F<sub>6</sub>NiW (R-3) by PBEsol0 => calculated energy gap 2.70 eV